First-principles data

| Crystal | Symmetry | Method | Result |
|---|---|---|---|
| NaPb2FeO6 | Pm | r2SCAN+U | magnetic moment per atom 0.00 Bohr magnetons per atom |
| bismuth manganese telluride (Bi2MnTe4) | R-3m | r2SCAN+rVV10 | B0 32 GPa |
| Mg2(SO4)(TeO3) | P1 | r²SCAN | volume 14.1 Å³/atom |
| thallium magnesium bromide (TlMgBr3) | Pnma | r2SCAN+rVV10 | theoretical density 5.46 g/cm³; decomposition energy (negative if stable) 36 meV atom⁻¹; cohesive energy Ec 3.11 eV atom⁻¹ |